Simulation summary

crystal & case & theory & remark & result \\
\hline
free-standing HfO2 slab (parent phase: polar orthorhombic Pca21, orientation: (011), cation layers: 8) & substitutions of 2 N for 3 O on both sides, 1 per 37 Å² cell on each, polar c-axis & r2SCAN+rVV10 & not checked against measurements & mean bond length of O bound to 2 cations (at the polarization's positive face) 2.02 Å; mean Bader charge of O bound to 2 cations (at the polarization's positive face) -1.32 e \\
free-standing Hf0.5Zr0.5O2 slab (parent phase: polar orthorhombic Pca21, orientation: (111), cation layers: 10) & spontaneous polarization along c, Hf/Zr/Hf/Zr plane sequence, 1 OH⁻/45 Å² added to the + face, 1 H⁺/45 Å² to the − face & r2SCAN+rVV10 & not checked against measurements & mean bond length of O bound to 2 cations (at the polarization's negative face) 2.00 Å; mean Bader charge of O bound to 2 cations (at the polarization's negative face) -1.27 e; mean bond length of O bound to 3 cations (at the polarization's negative face) 2.15 Å; mean Bader charge of O bound to 3 cations (at the polarization's negative face) -1.34 e; mean bond length of O bound to 4 cations (at the polarization's negative face) 2.18 Å; mean Bader charge of O bound to 4 cations (at the polarization's negative face) -1.33 e \\